Computed values

PET-OMat-S (machine-learned potential) gives ZrNbV<sub>4</sub> (F-43m) a heat of formation of 0.0 eV/atom. N12 predicts that Sc<sub>2</sub>O<sub>2</sub>S (P-3m1) has a heat of formation of -3.0 eV/atom. In experiments on Sc2O2S (hexagonal, P63/mmc), the formation enthalpy is -1828 kJ/mol (298 K). PET-OMat-S (machine-learned potential) gives ordered ZrTe<sub>0.75</sub>Se<sub>0.25</sub> (I4mm) (remark: doubtful: it includes the strain energy of another functional's geometry) a heat of formation of -1.0 eV/atom. r2SCAN gives LaAsO<sub>3</sub> (R3m) a heat of formation of -2.5 eV/atom. PET-OMat-S (machine-learned potential) predicts that ordered Al<sub>0.8</sub>Ga<sub>0.2</sub>As (Imm2) has a heat of formation of -0.4 eV/atom. revTPSS gives ordered TiTa<sub>0.5</sub>Nb<sub>1.5</sub> (Cmmm) (remark: doubtful: it includes the strain energy of another functional's geometry) a heat of formation of 0.0 eV/atom. PET-OMAD-S (machine-learned potential) gives TaNb<sub>2</sub>Hg<sub>6</sub>In<sub>3</sub> (Cmmm) a heat of formation of 0.2 eV/atom. PET-OMat-S (machine-learned potential) gives Nb<sub>4</sub>Ru (R-3m) a heat of formation of -0.2 eV/atom. r2SCAN+D4 predicts that Sr2TeI2 (P-3m1) has a heat of formation of -2.1 eV/atom. LDA predicts that ordered Mg<sub>0.5</sub>Cd<sub>0.5</sub>GeBi<sub>2</sub> (I-4) has a heat of formation of 0.1 eV/atom. HSE06 gives MoNb<sub>2</sub>N<sub>3</sub> (Cm) (remark: doubtful: it includes the strain energy of another functional's geometry) a heat of formation of -1.0 eV/atom. TM gives Ti<sub>2</sub>MnB<sub>2</sub> (Cmmm) (remark: doubtful: it includes the strain energy of another functional's geometry) a heat of formation of -0.8 eV/atom. HSE06+D3(BJ) predicts that ordered ScSi<sub>0.5</sub>Ge<sub>0.5</sub>S<sub>3</sub> (R3) has a heat of formation of -1.4 eV/atom. MS-PBEl predicts that Cu<sub>2</sub>CdGeS<sub>2</sub>Se<sub>2</sub> (C2) (remark: doubtful: it includes the strain energy of another functional's geometry) has a heat of formation of -0.3 eV/atom. HSE06+D3(BJ) gives TiMoS<sub>2</sub>Te<sub>2</sub> (P3m1) a heat of formation of -0.8 eV/atom. PBEsol predicts that Ag2InGaSe4 (I-42m) has a heat of formation of -0.4 eV/atom.